Simulation summary

With rev-vdW-DF2, we obtain for a cluster of 2 Ti atoms on a single layer of 1T-HfS2 (lowest-energy isomer identified, without surface reaction) (remark: the same calculation in r2SCAN+rVV10 missed its lab check) an energy released per atom when isolated adatoms aggregate into the cluster (positive if exothermic) of -0.06 eV, a ΔE for detaching one adatom to infinite separation on the surface of -0.12 eV, an E_form per atom (vs. bulk metal) of 0.76 eV and an Eb = (E_slab + n E_atom − E_cluster/slab)/n of 4.63 eV. Calculations on the gas-phase dissociative ionization e⁻ + GaCl3(NH3) → GaCl3 + NH3⁺ + 2 e⁻ with ωB97M-V//ωB97X-D3(BJ) (remark: not checked against measurements) yield a 0 K thermochemical threshold energy of 11.41 eV.